First-principles data

When Ge on Si's site next to interstitial N in diamond cubic Si [Fd-3m] (charge -1, C1 symmetry, local vibrational mode: the highest of 2, an asymmetric Si-N-Si stretch) is calculated with PBEsol at r2SCAN's lattice, the vibrational wavenumber in the harmonic approximation using a cell with 64 sites and a single k point is 1117 cm⁻¹.